DFT results

Compound; Space group; Theory; Result
potassium hexafluorotechnetate(IV) (K2TcF6); P-3m1; r2SCAN; "magnitude of e²qQ/h at the Tc site 7.11 MHz; max. NQR freq. (Tc) 1.18 MHz; F-site Vzz 10.3 ×10²¹ V/m²; electric field gradient asymmetry η at the fluorine nucleus 0.10"
SrCa2MgAu4; R-3m; r2SCAN; "ε1 at 633 nm -9.3; imaginary part of the dielectric constant at a wavelength of 633 nm 11"
Ba5Sr3Ni2; Ibam; r2SCAN; "per-atom electron population of the occupied Ba(5p) states 6.0; DOS-weighted average of E − EF over occupied Ba 5p states -14.42 eV; per-atom electron population of the occupied Ni(3d) states 9.2; DOS-weighted average of E − EF over occupied Ni 3d states -1.38 eV"
SrCo2SbF8; P-1; r2SCAN+U; density of states at the Fermi level with spin-orbit coupling 0.55 per eV per atom
Sc4Al3; P6/mmm; r2SCAN; "unscreened free-carrier plasma energy ħω_p 4.13 eV; minimum principal-axis bare plasma energy ħω_p,min 3.92 eV; first (lowest) plasmon energy 14.23 eV; plasmonic quality factor −ε1/ε2 at 633 nm 0.20; total solar absorptance of an opaque surface 40 %; luminous transmittance of a 10 nm thick film 24 %"
LaBO3; Pnma; r2SCAN; "shortest B–O distance 1.37 Å; shortest La–O distance 2.45 Å"
TlSb(CO3)2; C2/c; r2SCAN+rVV10; "Bader volume averaged over Tl sites 29.7 Å3; Bader volume averaged over Sb sites 18.4 Å3; Bader volume averaged over C sites 3.3 Å3; Bader volume averaged over O sites 14.9 Å3"
CuMn(PO4)2; P1; r2SCAN+U; formation energy from the elements -1.98 eV atom⁻¹
CsMnSe2; Immm; r2SCAN+rVV10; "conduction-band effective mass along c 1.8 m₀; electron effective mass along the b axis 3.4 m₀; electron effective mass along the a axis 3.5 m₀"
V3TeI4Cl3; Cm; r2SCAN+U+rVV10; "T_Curie 80 K; T_MFA 324 K; paramagnetic Curie–Weiss temperature 316 K; width of the magnon spectrum 170 meV; magnon stiffness 73 meV Å²; magnetic exchange stiffness (Aex) 0.54 pJ/m"
RbIr2F11; Ibam; r2SCAN; "Bader volume averaged over Rb sites 26.6 Å3; Bader volume averaged over Ir sites 11.0 Å3; Bader volume averaged over F sites 15.6 Å3"
K2TlNpF8; I-4m2; r2SCAN; "unsigned on-site spin magnetic moment (Np, w/ SOC) 1.71 μB; total spin moment M_spin with spin–orbit coupling (SOC) 1.88 μB per formula unit"
Ba2Cu2In; Cmmm; r2SCAN; "average Bader charge of Ba 1.13 e; average Bader charge of Cu -0.66 e; average Bader charge of In -0.93 e"
C30H22N2S6; P-1; r2SCAN+rVV10; formation energy from the elements 0.01 eV atom⁻¹
SrZn13; Fm-3c; r2SCAN; "imaginary part of the dielectric constant due to interband transitions at 3 eV 20; imaginary part of the dielectric constant due to interband transitions at 5 eV 3.4"
TbZn2; Imma; r2SCAN; "elastic tensor component C11 154 GPa; elastic tensor component C12 35.3 GPa; elastic tensor component C13 49.7 GPa; elastic tensor component C22 121 GPa; elastic tensor component C23 51.6 GPa; elastic tensor component C33 102 GPa"
La3Y2Pd2; C2/m; r2SCAN; "shortest Y–Pd distance 2.85 Å; shortest La–Pd distance 2.94 Å"
Mn3FeCo4; P4/mmm; r2SCAN; "elastic tensor component C11 329 GPa; elastic tensor component C12 145 GPa; elastic tensor component C13 143 GPa; elastic tensor component C33 321 GPa; elastic tensor component C44 141 GPa; elastic tensor component C66 136 GPa"
Ag2BeGeSe4; I-4; r2SCAN shifted to the HSE06 gap; "n(E ⊥ c) at 589 nm 3.24; n (E ∥ c, λ = 589 nm) 3.14"
Nb4V2Si5; Ibam; r2SCAN; "Bader volume averaged over Nb sites 14.3 Å3; Bader volume averaged over V sites 10.4 Å3; Bader volume averaged over Si sites 16.5 Å3"
HfZrSb; P4/nmm; r2SCAN; "R at λ = 450 nm 51 %; R at λ = 550 nm 51 %; R at λ = 633 nm 52 %; R at λ = 650 nm 51 %"
Ta3Rh4Pd; Pmma; r2SCAN; volume per atom 15.2 A^3/atom
Tl3Al2F9; R-3c; r2SCAN; "energy above the convex hull 29 meV atom⁻¹; E_coh per atom 4.57 eV atom⁻¹; density ρ 6.44 g/cm^3; formation energy with SOC -3.001 eV atom⁻¹"
Ti2NbC; C2/m; r2SCAN; "Ti-3d N(EF) per eV per Ti atom 0.97; Nb-4d N(EF) per eV per Nb atom 0.84; C-2p N(EF) per eV per C atom 0.074"
Li6Pt2Cu; R-3m; r2SCAN; "Li-site Vzz 0.10 ×10²¹ V/m²; electric field gradient asymmetry η at the lithium nucleus 0.01; magnitude of e²qQ/h at the Li site 0.100 MHz; max. NQR freq. (Li) 0.050 MHz; Cu-site Vzz -7.29 ×10²¹ V/m²; electric field gradient asymmetry η at the copper nucleus 0.00"
Ba3Sr2Au4; C2/m; r2SCAN; ρλ along the worst axis 34.6 ×10⁻¹⁶ Ω m²
Mg2HfRh3; P-3m1; r2SCAN; "shear modulus G 74.3 GPa; elastic modulus 192 GPa; transverse contraction ratio 0.29; density ρ 9.55 g/cm^3; hydrostatic bulk modulus 153 GPa; AU 0.02"
Na2PdF5; C2/m; r2SCAN; separation of the two highest valence bands in the VBM spin channel 0.97 eV
Ba2NiTaO6; Fm-3m; r2SCAN+U; "unscreened free-carrier plasma energy ħω_p 2.61 eV; first (lowest) plasmon energy 1.77 eV; transparency window width above the plasmon energy 2.34 eV; total solar absorptance of an opaque surface 70 %; luminous transmittance of a 10 nm thick film 94 %; ⟨ε2^inter⟩ (800–2500 nm) 6.0"
Sr3Al2P4; C2/c; r2SCAN shifted to the HSE06 gap; "computed absorption threshold measured from the band-gap energy 0.59 eV; direct absorption edge (α = 10 μm⁻¹) 2.86 eV; α_direct at λ = 589 nm 0.030 per μm; ideal solar cell efficiency for a 0.5 μm thick absorber with direct absorption only 10.7 %"
RbGa(SeO4)2; C2/m; r2SCAN; "electron effective mass along the b axis 0.41 m₀; electron effective mass me* at 5° from a 0.64 m₀; me* (5° from c*) 0.85 m₀"
Sc2Ru3Al; Cmmm; r2SCAN; "elastic tensor component C11 254 GPa; elastic tensor component C12 134 GPa; elastic tensor component C13 121 GPa; elastic tensor component C22 250 GPa; elastic tensor component C23 125 GPa; elastic tensor component C33 252 GPa"